First-principles data

When ordered Na0.75Li0.25NbO3 (R3, No. 146) is calculated with SevenNet-l3i5 (machine-learned potential), the GH is 34.10 GPa, the Young's modulus (Voigt–Reuss–Hill average) is 89.00 GPa, the maximum phonon frequency at Γ (simulation cell) is 761.9 cm⁻¹, the energy of mixing ΔE_mix (reference states: LiNbO3 and NaNbO3, both in space group R-3) is 4.744 meV per atom, the ν_VRH is 0.305 and the isotropic aggregate VP is 5.459 km s⁻¹.
When Rh2CoNiTi2Al2 (Cmmm) is calculated with PET-OMat-S (machine-learned potential), the GH is 59.83 GPa, the Young's modulus (Voigt–Reuss–Hill average) is 160.6 GPa, the maximum phonon frequency at Γ (simulation cell) is 388.0 cm⁻¹, the energy of mixing ΔE_mix (reference states: Rh2CoNiAl4 and Rh2CoNiTi4, both in space group P4/mmm) is -24.95 meV per atom, the ν_VRH is 0.342 and the isotropic aggregate VP is 5.876 km s⁻¹.
When Sc3CuS3Te2 (P-62m, No. 189) is calculated with MACE-MPA-0 (machine-learned potential), the GH is 4.33 GPa, the Young's modulus (Voigt–Reuss–Hill average) is 12.53 GPa, the C11 is 53.02 GPa, the C12 is 44.68 GPa, the C13 is 31.01 GPa and the C33 is 41.27 GPa.
When Si3As4 (P-43m, No. 215) is calculated with PET-OMAD-S (machine-learned potential), the GH is 41.19 GPa, the Young's modulus (Voigt–Reuss–Hill average) is 101.0 GPa, the C11 is 100.2 GPa, the C12 is 42.01 GPa, the C44 is 51.99 GPa and the ν_VRH is 0.226.
We ran GFN1-xTB (tight binding) on luzonite-type In0.25Ga0.75P (P-43m, No. 215) and found that its GH is 35.16 GPa, its Young's modulus (Voigt–Reuss–Hill average) is 90.77 GPa, its energy of mixing ΔE_mix (reference states: InP and GaP, both in space group F-43m) is -97.55 meV per atom, its ν_VRH is 0.291, its Vickers hardness (empirical model) is 5.310 GPa and its isotropic aggregate VP is 5.446 km s⁻¹.
When Pd2Ni3Ir3Si8 (Cm, No. 8) is calculated with MACE-MPA-0 (machine-learned potential), the GH is 76.35 GPa, the Young's modulus (Voigt–Reuss–Hill average) is 199.4 GPa, the maximum phonon frequency at Γ (simulation cell) is 395.1 cm⁻¹ and the energy of mixing ΔE_mix (reference states: PdNi3Si4 and PdIr3Si4, both in space group Pm) is -5.17 meV per atom.
We ran PET-MAD-S 1.6 (machine-learned potential) on HfSnGe2Si2N8 (Pm, No. 6) and found that its GH is 37.73 GPa, its Young's modulus (Voigt–Reuss–Hill average) is 105.7 GPa, its maximum phonon frequency at Γ (simulation cell) is 990.9 cm⁻¹, its ν_VRH is 0.401, its isotropic aggregate VP is 6.413 km s⁻¹ and its transverse sound velocity vt of the polycrystalline aggregate is 2.606 km s⁻¹.
We ran rigid-ion Morse (force field) on ordered Sn0.75Si0.25O2 (P2, No. 3) and found that its GH is 99.27 GPa, its Young's modulus (Voigt–Reuss–Hill average) is 258.1 GPa, its maximum phonon frequency at Γ (simulation cell) is 874.8 cm⁻¹, its ν_VRH is 0.300, its isotropic aggregate VP is 7.321 km s⁻¹ and its transverse sound velocity vt of the polycrystalline aggregate is 3.914 km s⁻¹.
When Pd2Ni3 (C2/m, No. 12) is calculated with EAM (force field), the GH is 44.69 GPa, the Young's modulus (Voigt–Reuss–Hill average) is 122.0 GPa, the ν_VRH is 0.364, the isotropic aggregate VP is 4.543 km s⁻¹, the transverse sound velocity vt of the polycrystalline aggregate is 2.098 km s⁻¹ and the θD from the mean sound velocity is 301.4 K.
We ran PET-OMat-S (machine-learned potential) on Ni2PtPd3Si3 (Amm2) and found that its GH is 44.70 GPa, its Young's modulus (Voigt–Reuss–Hill average) is 123.5 GPa, its maximum phonon frequency at Γ (simulation cell) is 393.8 cm⁻¹, its energy of mixing ΔE_mix (reference states: PtPdSi and NiPdSi, both in space group Amm2) is 20.81 meV per atom, its ν_VRH is 0.381 and its isotropic aggregate VP is 4.901 km s⁻¹.
We ran MACE-MPA-0 (machine-learned potential) on ordered In0.5Ga0.25Al0.25Sb (R3m, No. 160) and found that its GH is 20.44 GPa, its Young's modulus (Voigt–Reuss–Hill average) is 53.11 GPa, its C11 is 76.52 GPa, its C12 is 29.32 GPa, its C13 is 25.20 GPa and its C33 is 84.15 GPa.
When ordered In0.25Ga0.5Al0.25Sb (Cm, No. 8) is calculated with r2SCAN, the GH is 30.49 GPa, the Young's modulus (Voigt–Reuss–Hill average) is 76.45 GPa, the maximum phonon frequency at Γ (simulation cell) is 311.5 cm⁻¹, the ν_VRH is 0.254, the Vickers hardness (empirical model) is 4.603 GPa and the isotropic aggregate VP is 4.208 km s⁻¹.
We ran PET-MAD-S 1.6 (machine-learned potential) on HfMoN2 (P-6m2, No. 187) and found that its GH is 154.4 GPa, its Young's modulus (Voigt–Reuss–Hill average) is 378.2 GPa, its C11 is 438.2 GPa, its C12 is 140.4 GPa, its C13 is 96.37 GPa and its C33 is 519.1 GPa.
We ran MACE-MPA-0 (machine-learned potential) on ordered GaIn0.5Al0.5O3 (Cm, No. 8) and found that its GH is 64.21 GPa, its Young's modulus (Voigt–Reuss–Hill average) is 167.3 GPa, its maximum phonon frequency at Γ (simulation cell) is 739.7 cm⁻¹, its ν_VRH is 0.302, its isotropic aggregate VP is 6.478 km s⁻¹ and its transverse sound velocity vt of the polycrystalline aggregate is 3.447 km s⁻¹.
When ordered GaSb0.25As0.75 (P-43m, No. 215) is calculated with PBEsol, the GH is 37.21 GPa, the Young's modulus (Voigt–Reuss–Hill average) is 93.60 GPa, the energy of mixing ΔE_mix (reference states: GaSb and GaAs, both in space group F-43m) is 22.51 meV per atom, the ν_VRH is 0.258, the Vickers hardness (empirical model) is 5.618 GPa and the isotropic aggregate VP is 4.628 km s⁻¹.
We ran PET-OMAD-S (machine-learned potential) on AuCuSn2 (P-3m1) and found that its GH is 28.21 GPa, its Young's modulus (Voigt–Reuss–Hill average) is 76.19 GPa, its C11 is 111.1 GPa, its C12 is 72.71 GPa, its C13 is 62.52 GPa and its C33 is 151.6 GPa.